Computed values

DFT (PBEsol) gives SrMgPdSi2 [I-4m2, No. 119] an energy of formation of -0.59 eV/atom.